First-principles data

Compound, Space group, System, Functional, Remark, Result
Ir3NiSi2, "P-4m2, No. 115", "Ge_Si, 1 in every 8 substituted", SCAN+rVV10, doubtful: it includes the strain energy of another functional's geometry, substitutional energy 1.3 eV
SnSi4C (1 0 0) surface, "Imm2, No. 44", 5.4 Å thick, r2SCAN, -, surface energy 1.0 J/m2
Sc3C (11-20) surface, "R-3m, No. 166", 9.8 Å thick, MACE-MPA-0 (machine-learned potential), -, surface energy 1.4 J/m2
Ti5Al11, "P4mm, No. 99", "Pb_Al (site 7 of 7), 1 in every 22 substituted", r2SCAN, -, lattice parameter a 3.930 Å; lattice constant c 16.59 Å; mean dopant–neighbour distance over the 12 closest atoms 2.918 Å; change in average atomic volume 2.156 %
AuSb (1 1 0) surface, "Fm-3m, No. 225", 10.0 Å thick, LDA, -, calculated band gap 0.0 eV
PtAuBi6, C2/m, "neutral Pt vacancy, 32-atom cell", HSE12, -, density of electronic states g(E) within roughly 0.4 eV on either side of the Fermi level 0.386 states/eV per atom
VZn2Ga, "P4/mmm, No. 123", "neutral vanadium on the Zn site, 32-atom supercell, elemental reference states", LDA, doubtful: it includes the strain energy of another functional's geometry, defect formation enthalpy ΔHf 0.6 eV
CaLa2Pd, -, "(100) thin film, ~11 Å thick, indexed on the ordered crystal's axes, outermost Ca replaced by Sr", HSE12s, -, E_vac − EF 2.6 eV